Simulation summary

m-ZrO₂, Ca(Zr)-Ti(Zr) complex, charge -1, spin 1/2, about C1 symmetry, nucleus: Zr with 7 O at 1.99 to 2.35 Å, 2.19 Å from the atom with the most spin by PBEsol on HSE06 geometries (remark: this charge is never the stable one) -> quadrupolar coupling constant of ⁹¹Zr -39.5 MHz, spin density integrated over the atom's Voronoi cell -0.011 electrons